Formula & Symmetry & Method & Theoretical band gap [eV] \\
\hline
ZnCa2Si & Fm-3m & mBEEF & 0.0 \\